When indium interstitial near the heterointerface of an amorphous HfO2 film on amorphous In3GaZn2O8 (2.3 Å into the amorphous In3GaZn2O8 from interface 1, bonded to 5 O at charge +3, bonded to 1 In + 4 O at charge +1) is calculated with HSE (remark: one site in one model; one charge is only metastable; the glass itself may hold the carrier; includes a wider rearrangement of the stack; this method missed its lab check), the Fermi level above the amorphous In3GaZn2O8 VBM at which charge states +3 and +1 have equal formation energy is 2.33 eV, the separation between the amorphous In3GaZn2O8 conduction-band edge and the +3/+1 trap level, E_C − E_t is -0.07 eV, the Fermi level above the amorphous HfO2 VBM at which charge states +3 and +1 have equal formation energy is 2.66 eV and the separation between the amorphous HfO2 conduction-band edge and the +3/+1 trap level, E_C − E_t is 2.90 eV.